{"compound": "IrO2", "space_group": "P42/mnm", "system": "(100) surface, 4.5 Å film", "method": "DFT (LDA)", "remark": "doubtful: it includes the strain energy of another functional's geometry", "γ_surf [J m-2]": 2.44}
{"compound": "RbBeI3", "space_group": "C2/m", "system": "(001) slab, d_slab = 6.0 Å", "method": "DFT (r2SCAN)", "γ_surf [J m-2]": 0.05}
{"compound": "Pb4SnSe4Te", "space_group": "Cm", "system": "(010) slab, d_slab = 6.5 Å", "method": "DFT-PBEsol", "γ_surf [J m-2]": 0.49}
{"compound": "MgIn2", "space_group": "P-62m", "system": "(10-10) surface, 19.4 Å film", "method": "PET-OMAD-S (machine-learned potential)", "γ_surf [J m-2]": 0.54}
{"compound": "BaGeAs", "space_group": "P-6m2", "system": "(11-20) slab, d_slab = 18.3 Å", "method": "hybrid DFT (HSE06)", "remark": "doubtful: it includes the strain energy of another functional's geometry", "γ_surf [J m-2]": 0.05}
{"compound": "InAs", "space_group": "P42/mnm", "system": "(001) surface, 6.5 Å film", "experiment": "InAs (F-43m): surface energy = 0.43 J/m² (single crystal, (110) face, indentation)", "method": "MACE-MPA-0 (machine-learned potential)", "γ_surf [J m-2]": 0.45}
{"compound": "Ga2Al5N7", "space_group": "C2/m", "system": "(001) slab, d_slab = 12.8 Å", "method": "DFT-PBEsol", "γ_surf [J m-2]": 1.67}
{"compound": "Lu5Ir2", "space_group": "C2/c", "system": "(001) slab, d_slab = 7.0 Å", "method": "HISS", "remark": "doubtful: it includes the strain energy of another functional's geometry", "γ_surf [J m-2]": 1.33}
{"compound": "Ca4O3F2", "space_group": "C2/m", "system": "(110) slab, d_slab = 12.6 Å", "method": "DFT (LDA)", "remark": "doubtful: it includes the strain energy of another functional's geometry", "γ_surf [J m-2]": 1.64}
{"compound": "Ta3W2Mo3", "space_group": "Immm", "system": "(010) slab, d_slab = 6.7 Å", "method": "DFT-PBEsol", "γ_surf [J m-2]": 3.29}
{"compound": "Pt4AgCu5", "space_group": "P4/mmm", "system": "(101) surface, 10.8 Å film", "method": "DFT-PBEsol", "γ_surf [J m-2]": 1.97}
{"compound": "Tl2PtCl5Br", "space_group": "I4mm", "system": "(100) slab, d_slab = 6.9 Å", "method": "hybrid DFT (HSE06)", "γ_surf [J m-2]": 0.06}
{"compound": "Y6Bi5Te", "space_group": "C2/m", "system": "(010) slab, d_slab = 6.6 Å", "method": "DFT (LDA)", "remark": "doubtful: it includes the strain energy of another functional's geometry", "γ_surf [J m-2]": 1.29}
{"compound": "ordered Ge0.5Si0.5C", "space_group": "Ama2", "system": "(100) slab, d_slab = 7.9 Å", "method": "DFT-PBEsol", "γ_surf [J m-2]": 0.43}
{"compound": "CaAg2SiSe4", "space_group": "I222", "system": "(100) slab, d_slab = 14.1 Å", "method": "MS-PBEl", "remark": "doubtful: it includes the strain energy of another functional's geometry", "γ_surf [J m-2]": 0.15}
{"compound": "AgIn5", "space_group": "Cmmm", "system": "(010) surface, 13.1 Å film", "method": "DFT-PBEsol", "γ_surf [J m-2]": 0.43}
{"compound": "Zr2NiAsP", "space_group": "P6_3/mmc", "system": "(11-20) slab, d_slab = 5.7 Å", "method": "BEEF-vdW", "remark": "doubtful: it includes the strain energy of another functional's geometry", "γ_surf [J m-2]": 1.75}
{"compound": "CoGe2", "space_group": "C2/m", "system": "(100) slab, d_slab = 14.4 Å", "method": "SOGGA", "remark": "doubtful: it includes the strain energy of another functional's geometry", "γ_surf [J m-2]": 1.38}
{"compound": "ZrAuGa", "space_group": "Pnma", "system": "(001) surface, 11.8 Å film", "method": "WC", "remark": "doubtful: it includes the strain energy of another functional's geometry", "γ_surf [J m-2]": 2.05}
{"compound": "ScMoO2", "space_group": "R-3m", "system": "(11-20) slab, d_slab = 7.6 Å", "method": "r²SCAN+rVV10", "γ_surf [J m-2]": 0.76}
{"compound": "TiAuZn2", "space_group": "F-43m", "system": "(110) slab, d_slab = 8.8 Å", "method": "PET-OMat-S (machine-learned potential)", "γ_surf [J m-2]": 1.13}
{"compound": "Pb5SSe3Te", "space_group": "I4mm", "system": "(100) slab, d_slab = 8.7 Å", "method": "DFT (r2SCAN)", "γ_surf [J m-2]": 0.24}
{"compound": "In4P2AsSb", "space_group": "P3m1", "system": "(11-20) slab, d_slab = 10.7 Å", "method": "r²SCAN+SOC", "remark": "doubtful: it includes the strain energy of another functional's geometry", "γ_surf [J m-2]": 0.45}
{"compound": "YZnAsO", "space_group": "R-3m", "system": "(11-20) surface, 3.9 Å film", "method": "SOGGA", "remark": "doubtful: it includes the strain energy of another functional's geometry", "γ_surf [J m-2]": 0.85}
{"compound": "ZrNi2Cu", "space_group": "I4/mmm", "system": "(100) slab, d_slab = 3.8 Å", "method": "HSE03+SOC", "remark": "doubtful: it includes the strain energy of another functional's geometry", "γ_surf [J m-2]": 2.01}
{"compound": "KCN", "space_group": "Pmmn", "system": "(001) surface, 21.1 Å film", "method": "r²SCAN+rVV10", "remark": "doubtful: it includes the strain energy of another functional's geometry", "γ_surf [J m-2]": 0.37}
{"compound": "YSc2Al6", "space_group": "P6/mmm", "system": "(10-10) surface, 13.4 Å film", "method": "DFT (LDA)", "remark": "doubtful: it includes the strain energy of another functional's geometry", "γ_surf [J m-2]": 1.50}
{"compound": "Nb4Ir5Zn", "space_group": "P4/mmm", "system": "(101) slab, d_slab = 8.5 Å", "method": "DFT-PBEsol", "γ_surf [J m-2]": 2.99}
{"compound": "UCuBi2", "space_group": "P4/nmm", "system": "(100) slab, d_slab = 6.8 Å", "method": "hybrid DFT (HSE06)", "remark": "not the ground state; doubtful: it includes the strain energy of another functional's geometry", "γ_surf [J m-2]": 0.57}
{"compound": "LaGa4Al", "space_group": "Cmcm", "system": "(110) slab, d_slab = 12.9 Å", "method": "r²SCAN+SOC", "remark": "doubtful: it includes the strain energy of another functional's geometry", "γ_surf [J m-2]": 0.66}
{"compound": "CdZn3S2Se2", "space_group": "Cm", "system": "(010) slab, d_slab = 7.9 Å", "method": "PET-OMat-S (machine-learned potential)", "γ_surf [J m-2]": 0.31}
{"compound": "Y2FeGa6", "space_group": "Fm-3m", "system": "(111) slab, d_slab = 9.9 Å", "method": "DFT (r2SCAN)", "γ_surf [J m-2]": 1.11}